With HSE06-D3(BJ)//r2SCAN+rVV10, we obtain for a neutral N atom on Si's site in H-capped 4H-SiC(000-1) (0.98 nm² supercell) (remark: includes a rearrangement of the surface; its k-points omit Γ, so the gap may be too wide) a calculated gap of the thin slab with its surface states (with N in the sixth atomic layer) of 1.88 eV, a highest occupied level of the slab (with N in the sixth atomic layer, relative to vacuum) of -3.54 eV and a lowest unoccupied level of the slab (with N in the sixth atomic layer, relative to vacuum) of -1.66 eV. Calculations on the aqueous half-reaction [MoCl(OH)4(H2O)]⁻ + H⁺ + e⁻ ⇌ [MoCl(OH)3(H2O)2]⁻ with r2SCAN-D4/SMD//B3LYP-D4 with 12 explicit outer waters (remark: the method's mean absolute error on like measurements is 0.30 V) yield a standard redox potential (vs. SHE) of -0.42 V. With LAK on r2SCAN geometries, we obtain for an O vacancy (charge +1; the missing O was bonded to 2 Ga and 1 Zn; nearest metals Ga at 1.9 Å, Zn at 2.0 Å, Ga at 2.2 Å, Ga at 3.2 Å and Ga at 3.5 Å) in amorphous Ga-Zn oxide (Ga:Zn = 2:1) (remark: not checked against measurements; a learned potential made the glass; this form is never the stable one in HSE06) an RMS field spread σB of the whole In, Ga and H EPR hyperfine pattern about its center of gravity of 114.1 mT, a residual In, Ga and H hyperfine-induced ESR width without the dominant nucleus (SD of the full spectrum about its centre) of 2.6 mT and a spin delocalization (participation ratio, fraction of the ~170-atom cell) of 0.030. Calculations on an O atom (bonded to 1 In, 1 Ga and 1 Zn; 3.01 Å from the defect) at an O vacancy holding two H (charge 0; as two H on metals; the missing O was bonded to 2 Ga and 2 Zn; nearest metals Ga at 1.8 Å, Zn at 2.1 Å, Ga at 2.7 Å, Zn at 2.7 Å and Zn at 3.6 Å) in low-density amorphous InGaZnO4 (5.24 g/cm³) with DFT (r2SCAN) (remark: not checked against measurements; a learned potential made the glass; includes a lasting rearrangement of the glass; with the core hole its sign may differ) yield an initial-state contribution to the O 1s binding energy shift from the average over O atoms in the defect-free film of 0.05 eV and an initial-state contribution to the O 1s binding energy shift, referenced to the same atom with no defect present of -0.21 eV. Calculations on the platinum (111) surface with adsorbed CH2CHCH2 (surface cell area 1.29 nm²) with r2SCAN+rVV10//rev-vdW-DF2 yield a ΔEf per adsorbate at 0.8 nm^-2 vs. CH4(g) and H2(g), mean of 1.70 eV, a ΔEf per adsorbate at 1.6 nm^-2 vs. CH4(g) and H2(g), mean of 1.77 eV, a ΔEf per adsorbate at 2.3 nm^-2 vs. CH4(g) and H2(g), mean of 1.82 eV, a ΔEf per adsorbate at 3.1 nm^-2 vs. CH4(g) and H2(g), mean of 1.87 eV, a ΔEf per adsorbate at 3.9 nm^-2 vs. CH4(g) and H2(g), mean of 2.03 eV and a ΔEf per adsorbate at 4.7 nm^-2 vs. CH4(g) and H2(g), mean of 2.31 eV. With PBE0-D3(BJ)/SMD//B3LYP-D4, we obtain for Y-O bond breaking by H2O in the water-solvated YCl2(H2O)-OY(OH)2(H2O) cluster model of Y2O3 (hydrolytic cleavage in neat water with 3 additional explicit waters) (remark: this method missed its lab check; includes the metal's uptake of water; the metal may hold too few waters; forms with a further bridge, which can be much lower, were left out) a Gibbs free energy of the reactant complex relative to the separated reactants at 25 °C of -74.2 kJ mol⁻¹, a G(TS) − ΣG(isolated reactants) for Y–O bond cleavage at 25 °C of -36.6 kJ mol⁻¹ and a product-complex free energy at 25 °C, referenced to the free reactants of -59.2 kJ mol⁻¹. With HSE06-D3(BJ) on r2SCAN+rVV10 geometries, we obtain for a 5-layer stack of WSe2 in AbA CaC AbA BaB AbA stacking (sites lettered from the bottom, anions in capitals) (remark: not checked against measurements) an electrostatic potential difference (vacuum above minus vacuum below) of -0.9 mV and an out-of-plane 2D polarisation (positive upwards) of -0.008 pC/m. With B2GP-PLYP-D3(BJ)//ωB97X-D3(BJ), we obtain for cleavage of the PFBr–F bond in gas-phase PF2Br (remark: not checked against measurements) a bond dissociation energy D_0 of 5.15 eV. Calculations on a single vacancy in Ta (#229) with r2SCAN + defect scattering theory yield a specific residual resistivity (dilute limit) of 6.57 μΩ cm per at.%. With DFT (r2SCAN), we obtain for an O atom (bonded to 3 In and 1 Ga; 3.86 Å from the defect) at an O vacancy holding one H (charge +1; as H on metal; the missing O was bonded to 4 In; nearest metals In at 2.0 Å, In at 2.3 Å, In at 2.6 Å, In at 2.6 Å and In at 3.5 Å) in a-InGaZnO (In:Ga:Zn = 4:1:1) (remark: not checked against measurements; a learned potential made the glass; without the cell's charged background, about 0.2 eV higher per unit of positive charge; with the core hole its sign may differ) an initial-state contribution to the O 1s binding energy shift from the average over O atoms in the defect-free film of 0.03 eV and an initial-state contribution to the O 1s binding energy shift, referenced to the same atom with no defect present of 0.02 eV. With r2SCAN+rVV10, we obtain for a free-standing θ-Al2O3(001) slab (C2/m) with 6 cation layers (indexed on a 11.8 × 2.9 × 5.6 Å cell, 2×1 cell, with 1 × (O added as a peroxide) on each face per 34 Å² cell) (remark: not checked against measurements) a tensile surface stress along the 5.81 Å in-plane lattice vector (compression negative) of 4.48 N/m, a surface stress perpendicular to the 5.81 Å cell edge (tensile positive) of 4.47 N/m and a shear surface stress abs(f12) (axis 1 along the 5.81 Å lattice vector) of 0.14 N/m. With r2SCAN+rVV10//rev-vdW-DF2, we obtain for star-C4 adsorbed on Al/Sc-terminated Al3Sc(111) (star-C4: three bare carbon atoms around a fourth) (remark: the same calculation in rev-vdW-DF2 missed its lab check) an E_form using CH4 gas and H2 gas as references of 7.38 eV. With ωB97M-V//ωB97X-D3(BJ), we obtain for the gas-phase dissociation Ta(SH)2⁺ (rearranged) → Ta(SH) + SH⁺ (remark: not checked against measurements; unsure, as CCSD(T) disagrees; a ground state's spin is unsure) an energy of dissociation at 0 K of 7.93 eV. With RPBE//r2SCAN+rVV10, we obtain for the etch step *AuF2 + *F → AuF3(g) (the Au is an adatom, and takes F from the terrace) on (111) surface of gold carrying 0.9 F per nm² on the terrace (1.16 nm² surface cell) (remark: not checked against measurements) an overall reaction energy to the desorbed products of 1.93 eV, a ΔE to the adsorbed final state, prior to desorption of 0.36 eV and an energy change on desorption of the gaseous product of 1.57 eV. With optB88-vdW on rev-vdW-DF2 geometries, we obtain for an ordered monolayer of the sulfonic acid C12H26O3S (R-SO3H → RSO3* + ½ H2, R = dodecyl) on clean Co(0001) (areal density 4.76 nm⁻², 1-molecule supercell) (remark: not checked against measurements; noisy by about 0.05 eV) a WF of the uncoated surface of 5.24 eV. Calculations on SiHF3* → SiHF2* + F* on the Si-terminated tetragonal MoSi2(112) surface with optB88-vdW//rev-vdW-DF2 (remark: the same calculation in rev-vdW-DF2 missed its lab check) yield an energy barrier for the surface reaction from the adsorbed initial state of 0.84 eV and an ETS − E(gas-phase reactant) of 0.55 eV. With r2SCAN with HSE06 band edges, we obtain for a zinc-for-silicon substitution in beta-CSi (at the chemical-potential limit giving the lowest formation energy, Δμ(Zn) = 0 eV, Δμ(Si) = -0.59 eV (elemental references)) (remark: not checked against measurements) a defect formation energy of the -1 charge state for EF at the valence band edge of 5.09 eV, a defect formation energy of the -2 charge state for EF at the valence band edge of 6.65 eV and an energy of defect formation with the Fermi level at the gap centre of 3.98 eV. Calculations on the reaction AlHCl2* → AlHCl* + Cl* on Ir(111) with rev-vdW-DF2 yield an Al–Cl distance in the transition state, breaking bond of 3.25 Å, a transition-state imaginary-mode wavenumber with immobile slab atoms, sign dropped of 35 cm^-1, a q_ads(TS), net Bader charge of 0.78 e and a ΔE_ZPE‡ for the forward reaction of -0.02 eV. Calculations on an isolated pair of neutral Rb and Cs atoms (lowest electronic state found, head-on collision, by centre-of-mass energy) with scalar-relativistic r2SCAN (remark: not checked against measurements) yield a r_min(E = 1000 eV) of 0.702 Å and a r_min(E = 3000 eV) of 0.4936 Å. With optB88-vdW//rev-vdW-DF2, we obtain for CH3C(CH2)NCHCNC dissociation into CH3C(CH2)NCHC and CN on the Ni-terminated (100) surface of δ-Ni2Si (lattice axes b < a < c) (remark: not checked against measurements; the surface itself rearranges) an energy of reaction with all species adsorbed separately of -0.48 eV. Calculations on 4H-SiC (P63mc) with As on 2.08% of the C sites (1.0×10²¹ cm⁻³) (periodic array of neutral dopants, site beside 4 Si (hexagonal), at the undoped r2SCAN lattice, site symmetry 3m, no spin-orbit coupling) with HSE06 on r2SCAN geometries (remark: not checked against measurements; another form is close in energy, and other methods may prefer it) yield an impurity potential seen by electrons 0.00 eV from EC at a crystal momentum transfer of 1.18 Å⁻¹ (rms matrix element × V_cell) of 73 eV Å³. With DFT (LDA), we obtain for the polar Pca2₁ phase of Hf0.5Zr0.5O2 with 6.25 cat.% Si (in-plane cell vectors of the polar phase's (001) plane scaled by +2% biaxial strain, own orientation of lowest energy, one special quasi-random Hf15Zr15Si2O64 cell) (remark: not checked against measurements) a ΔE relative to the m-phase film of 62.2 meV per formula unit. Calculations on scandium-doped GaN, hexagonal BN-like polymorph with planarity enforced, 16.7% cation-site doping (on a wurtzite-phase (0001) template at -3% epitaxial strain, single quasirandom Ga40Sc8N48 supercell) with DFT (LDA) (remark: not checked against measurements) yield a lattice parameter a of 3.112 Å and a c-axis lattice constant of 5.698 Å. Calculations on the reaction MoO2Cl2(OH2)(g) + e⁻ → MoOCl2(OH2)⁺(g) + O⁻(g) + e⁻ with PBE0-D3(BJ)//ωB97X-D3(BJ) (remark: not checked against measurements) yield a thermochemical threshold at 0 K of 11.99 eV.